First-principles data

When the transition state of the gas-phase ligand exchange Ta(C2H5)(CH3)3Cl + Zn(C2H5)2 → Ta(C2H5)2(CH3)3 + Zn(C2H5)Cl (singlet path) is calculated with ωB97X-D3(BJ), the r_Ta–Cl (breaking bond) is 2.84 Å, the breaking-bond Ta-Cl MBO is 0.27, the r_Zn–C (breaking bond) is 2.82 Å, the breaking-bond Zn-C MBO is 0.09, the incipient Ta–C bond distance is 2.22 Å and the Mayer bond index for the forming Ta-C bond is 1.00.
When the protonolysis reaction TaCl₅(g) + CH₃CH₂OH(g) → Ta(CH₃CH₂O)Cl₄(g) + HCl(g) is calculated with ωB97X-D3(BJ), the reacting Ta-Cl bond length in reactant 1 is 2.27 Å, the MBO of the reacting Ta–Cl bond in reactant 1 is 1.22, the net charge on the Ta atom in reactant 1 by Hirshfeld partitioning is 0.61 e, the H–O bond length (reacting bond, second reactant) is 0.96 Å and the Mayer bond order of the reacting H-O bond in the second reactant is 0.98.
We ran ωB97X-D3(BJ) on the reactant-side complex (gas-phase protolysis, Ta(CH₃)₃Cl₂ + CH₃SH → Ta(CH₃S)(CH₃)₃Cl + HCl) (singlet) and found that its Ta–Cl distance (bond broken in the reaction) is 2.35 Å, its tantalum-chlorine bond order from Mayer analysis for the bond that the reaction breaks is 1.07, its H–S distance (bond broken in the reaction) is 1.34 Å, its hydrogen-sulfur bond order from Mayer analysis for the bond that the reaction breaks is 0.95, its r(Ta–S) for the bond made in the reaction is 2.78 Å and its Mayer bond order of the new Ta–S bond made by the reaction is 0.40.